Calculated properties

crystal, space group, functional, result
Zr5CuIn4, "P4/mmm, no. 123", DFT (r2SCAN), ⟨V_Bader⟩(Zr) 17.9 Å³; ⟨V_Bader⟩(Cu) 19.0 Å³; ⟨V_Bader⟩(In) 25.3 Å³
TiNiPtIn, F-43m, DFT (r2SCAN), ⟨V_Bader⟩(Ti) 10.0 Å³; ⟨V_Bader⟩(Ni) 14.3 Å³; ⟨V_Bader⟩(Pt) 22.0 Å³; ⟨V_Bader⟩(In) 15.4 Å³
Y2Ni3Si5, "Ibam, no. 72", DFT (r2SCAN), ⟨V_Bader⟩(Y) 14.2 Å³; ⟨V_Bader⟩(Ni) 14.5 Å³; ⟨V_Bader⟩(Si) 15.4 Å³
Sr3Zn7Ga4, "C2/m, no. 12", DFT (r2SCAN), ⟨V_Bader⟩(Sr) 18.5 Å³; ⟨V_Bader⟩(Zn) 19.4 Å³; ⟨V_Bader⟩(Ga) 22.5 Å³
V3WMn2, P4/mmm, DFT (r2SCAN), ⟨V_Bader⟩(V) 11.2 Å³; ⟨V_Bader⟩(W) 19.0 Å³; ⟨V_Bader⟩(Mn) 14.9 Å³
In2TiO5 (indium titanate), "Pnma, no. 62", DFT (r2SCAN), ⟨V_Bader⟩(In) 12.1 Å³; ⟨V_Bader⟩(Ti) 6.9 Å³; ⟨V_Bader⟩(O) 12.8 Å³
AuRu2O3F6, "Cm, no. 8", DFT (r2SCAN), ⟨V_Bader⟩(Au) 22.6 Å³; ⟨V_Bader⟩(Ru) 9.8 Å³; ⟨V_Bader⟩(O) 13.7 Å³; ⟨V_Bader⟩(F) 14.2 Å³
CaIrGa6, "P4/mmm, no. 123", DFT (r2SCAN), ⟨V_Bader⟩(Ca) 14.7 Å³; ⟨V_Bader⟩(Ir) 23.2 Å³; ⟨V_Bader⟩(Ga) 18.5 Å³
Zr5Nb2, I4/mmm, DFT (r2SCAN), ⟨V_Bader⟩(Zr) 22.2 Å³; ⟨V_Bader⟩(Nb) 20.6 Å³
La4N2Se3, "C2/m, no. 12", r²SCAN+rVV10, ⟨V_Bader⟩(La) 22.1 Å³; ⟨V_Bader⟩(N) 16.6 Å³; ⟨V_Bader⟩(Se) 35.8 Å³
CaYGa3, Cmcm, DFT (r2SCAN), ⟨V_Bader⟩(Ca) 14.9 Å³; ⟨V_Bader⟩(Y) 18.3 Å³; ⟨V_Bader⟩(Ga) 27.7 Å³
BaLaI4, "C2/c, no. 15", r²SCAN+rVV10, ⟨V_Bader⟩(Ba) 28.8 Å³; ⟨V_Bader⟩(La) 24.6 Å³; ⟨V_Bader⟩(I) 47.3 Å³
MgAu5Al, "P4/mmm, no. 123", DFT (r2SCAN), ⟨V_Bader⟩(Mg) 5.7 Å³; ⟨V_Bader⟩(Au) 22.7 Å³; ⟨V_Bader⟩(Al) 5.3 Å³
TaNbNiPt, P4mm, DFT (r2SCAN), ⟨V_Bader⟩(Ta) 15.0 Å³; ⟨V_Bader⟩(Nb) 14.7 Å³; ⟨V_Bader⟩(Ni) 13.1 Å³; ⟨V_Bader⟩(Pt) 19.5 Å³
Na2Sc2ZrSe6, "C2/m, no. 12", r²SCAN+rVV10, ⟨V_Bader⟩(Na) 9.4 Å³; ⟨V_Bader⟩(Sc) 10.7 Å³; ⟨V_Bader⟩(Zr) 13.3 Å³; ⟨V_Bader⟩(Se) 35.7 Å³
PbSnF6, "R-3, no. 148", DFT (r2SCAN), ⟨V_Bader⟩(Pb) 22.6 Å³; ⟨V_Bader⟩(Sn) 9.3 Å³; ⟨V_Bader⟩(F) 17.3 Å³
NbPdCu2, "Pmmn, no. 59", DFT (r2SCAN), ⟨V_Bader⟩(Nb) 13.4 Å³; ⟨V_Bader⟩(Pd) 17.0 Å³; ⟨V_Bader⟩(Cu) 12.7 Å³
CaAuGa3, "I4mm, no. 107", DFT (r2SCAN), ⟨V_Bader⟩(Ca) 14.2 Å³; ⟨V_Bader⟩(Au) 27.7 Å³; ⟨V_Bader⟩(Ga) 19.0 Å³
Li4CuI5, R3m, r²SCAN+rVV10, ⟨V_Bader⟩(Li) 4.0 Å³; ⟨V_Bader⟩(Cu) 17.6 Å³; ⟨V_Bader⟩(I) 54.3 Å³
Ba2PtCuZn6, "R-3m, no. 166", DFT (r2SCAN), ⟨V_Bader⟩(Ba) 28.3 Å³; ⟨V_Bader⟩(Pt) 26.9 Å³; ⟨V_Bader⟩(Cu) 19.7 Å³; ⟨V_Bader⟩(Zn) 19.2 Å³
Cs3YF7, Cm, DFT (r2SCAN), ⟨V_Bader⟩(Cs) 36.9 Å³; ⟨V_Bader⟩(Y) 12.1 Å³; ⟨V_Bader⟩(F) 17.5 Å³
RhZr3S6, "R-3, no. 148", DFT (r2SCAN), ⟨V_Bader⟩(Rh) 15.2 Å³; ⟨V_Bader⟩(Zr) 12.7 Å³; ⟨V_Bader⟩(S) 24.2 Å³
BaCu2S2, I41/amd, DFT (r2SCAN), ⟨V_Bader⟩(Ba) 27.0 Å³; ⟨V_Bader⟩(Cu) 20.2 Å³; ⟨V_Bader⟩(S) 28.8 Å³
RbNaNpCl6, P-31c, r²SCAN+U, ⟨V_Bader⟩(Rb) 29.6 Å³; ⟨V_Bader⟩(Na) 9.3 Å³; ⟨V_Bader⟩(Np) 18.4 Å³; ⟨V_Bader⟩(Cl) 36.7 Å³
Ba5Bi2Sb, "Pbam, no. 55", r²SCAN+rVV10, ⟨V_Bader⟩(Ba) 33.9 Å³; ⟨V_Bader⟩(Bi) 61.4 Å³; ⟨V_Bader⟩(Sb) 59.2 Å³
Ba3Lu2Zn5O11, F-43m, DFT (r2SCAN), ⟨V_Bader⟩(Ba) 24.2 Å³; ⟨V_Bader⟩(Lu) 11.6 Å³; ⟨V_Bader⟩(Zn) 10.4 Å³; ⟨V_Bader⟩(O) 14.2 Å³
CaNiPdO4, "Imma, no. 74", r²SCAN+U, ⟨V_Bader⟩(Ca) 13.3 Å³; ⟨V_Bader⟩(Ni) 9.5 Å³; ⟨V_Bader⟩(Pd) 11.3 Å³; ⟨V_Bader⟩(O) 12.9 Å³
TiGeAs, "P4/nmm, no. 129", DFT (r2SCAN), ⟨V_Bader⟩(Ti) 10.2 Å³; ⟨V_Bader⟩(Ge) 17.7 Å³; ⟨V_Bader⟩(As) 21.9 Å³
C24H22FeN4O2, "P-1, no. 2", r²SCAN+rVV10, ⟨V_Bader⟩(N) 14.1 Å³; ⟨V_Bader⟩(H) 6.1 Å³; ⟨V_Bader⟩(Fe) 10.1 Å³; ⟨V_Bader⟩(C) 9.7 Å³; ⟨V_Bader⟩(O) 18.0 Å³
RhGaSb, "F-43m, no. 216", DFT (r2SCAN), ⟨V_Bader⟩(Rh) 19.7 Å³; ⟨V_Bader⟩(Ga) 15.3 Å³; ⟨V_Bader⟩(Sb) 22.5 Å³
Fr2NaLaBr6, "Fm-3m, no. 225", r²SCAN+rVV10, ⟨V_Bader⟩(Fr) 46.7 Å³; ⟨V_Bader⟩(Na) 8.9 Å³; ⟨V_Bader⟩(La) 21.0 Å³; ⟨V_Bader⟩(Br) 42.6 Å³
KPaO2Se, "P4mm, no. 99", DFT (r2SCAN), ⟨V_Bader⟩(K) 18.7 Å³; ⟨V_Bader⟩(Pa) 17.7 Å³; ⟨V_Bader⟩(O) 16.9 Å³; ⟨V_Bader⟩(Se) 35.7 Å³